Computed values

compound	case	theory	remark	length of the breaking Sc-Br bond in the transition state [Å]	Br-Al bond length in the transition state (forming bond) [Å]	magnitude of the imaginary vibrational wavenumber at the saddle point, slab kept rigid [cm-1]	net Bader charge of the adsorbate at the transition state [e]	ΔE_ZPE‡ for the forward reaction [eV]
reaction ScBr3* + Al* → ScBr2* + AlBr* on Al/Sc-terminated Al3Sc(111) precovered with 16.4 Al per nm²	cell cross-section 1.16 nm^2	rev-vdW-DF2	the surface itself rearranges; the layer rearranges into a lower form than its reference	4.46	2.94	45	-0.56	0.00